Computed values

Task: estimate the r2SCAN meta-GGA result for MnP-type MoAs (r2SCAN structure, axes b < a < c).
Answer: ⟨vF⟩ 3.62 ×10⁵ m/s

Q: What does r2SCAN meta-GGA give for Al4Ca (I4/mmm) (r2SCAN structure)?
A: The ⟨vF⟩ is 8.46 ×10⁵ m/s.

Q: What does DFT (PBEsol) give for BePd3 (Cmcm) (r2SCAN structure, axes a < c < b)?
A: The ⟨vF⟩ is 6.28 ×10⁵ m/s.

Q: What does HSE06 hybrid DFT give for Ni2MgP (Pnma) (r2SCAN structure, axes c < b < a)?
A: The ⟨vF⟩ is 4.61 ×10⁵ m/s.

Task: estimate the DFT (PBEsol) result for Cu2YGe2 (I4/mmm) (r2SCAN structure).
Answer: ⟨vF⟩ 8.14 ×10⁵ m/s

Task: estimate the r2SCAN + SOC result for Sc9Ni5Ge8 (Immm) (r2SCAN structure, axes a < b < c).
Answer: ⟨vF⟩ 2.95 ×10⁵ m/s

Q: What does r2SCAN meta-GGA give for PdZrSi (Pnma) (r2SCAN structure, axes b < a < c)?
A: The ⟨vF⟩ is 3.47 ×10⁵ m/s.

Q: What does LAK give for Rh2YSi2 (I4/mmm) (r2SCAN structure)?
A: The ⟨vF⟩ is 6.15 ×10⁵ m/s.

Q: What does HSE06 hybrid DFT give for AlPd2Y (P63/mmc) (r2SCAN structure)?
A: The ⟨vF⟩ is 7.24 ×10⁵ m/s.

Task: estimate the r2SCAN meta-GGA result for Al3Ni2La (Cmcm) (r2SCAN structure, axes c < b < a).
Answer: ⟨vF⟩ 4.41 ×10⁵ m/s

Task: estimate the HSE06 hybrid DFT result for Lu5Sn3 (P63/mcm) (r2SCAN structure).
Answer: ⟨vF⟩ 3.56 ×10⁵ m/s

Q: What does r2SCAN meta-GGA give for MgLaSi2 (I41/amd) (r2SCAN structure)?
A: The ⟨vF⟩ is 6.52 ×10⁵ m/s.